{"compound": "PrNi2Si2", "space_group": "I4/mmm", "system": "(105) surface, no spin", "method": "DFT-r2SCAN", "work function [eV]": 3.63}
{"compound": "NiAs-type beryllium telluride(11-20)", "method": "DFT-r2SCAN", "work function [eV]": 5.91}
{"compound": "YAgCd", "space_group": "P-62m", "system": "(30-32) surface", "method": "DFT-PBEsol", "work function [eV]": 3.58}
{"compound": "tetragonal Cu2 Pr1 Si2(102)", "space_group": "I4/mmm", "method": "DFT-r2SCAN", "work function [eV]": 3.42}
{"compound": "cubic Au2 Cd1 Ti1(110)", "space_group": "Fm-3m", "method": "DFT-PBEsol", "work function [eV]": 4.47}
{"compound": "tetragonal Ag7 Pd2 Pr1(115)", "space_group": "P4/mmm", "method": "DFT-r2SCAN", "work function [eV]": 4.05}
{"compound": "orthorhombic Ir2 Ni1 W1(221)", "space_group": "Cmcm", "system": "nonmagnetic calculation", "method": "DFT-PBEsol", "work function [eV]": 5.27}
{"compound": "La3CuGe2", "space_group": "Pnma", "system": "(101) surface", "method": "DFT-r2SCAN", "work function [eV]": 2.55}
{"compound": "cubic lead(111)", "space_group": "Fm-3m", "method": "r2SCAN+rVV10", "work function [eV]": 3.64, "measured": "work function = 4.05 eV (single crystal, (111) face, angle-resolved photoemission)"}
{"compound": "cubic C1 Sc1 Tc3(111)", "space_group": "Pm-3m", "method": "DFT-PBEsol", "work function [eV]": 4.76}
{"compound": "monoclinic B2 Ni1 W1(001)", "space_group": "P21/m", "system": "nonmagnetic calculation", "method": "DFT-r2SCAN", "work function [eV]": 4.99}
{"compound": "tetragonal P8 S1 Sn9(001)", "space_group": "I4/mmm", "method": "DFT-PBEsol", "work function [eV]": 4.42}